rhombohedral Ga1 Se2 Y1 [R-3m], (11-20) face, t_film = 4.0 Å
functional: WC
electron affinity (EA): 3.10 eV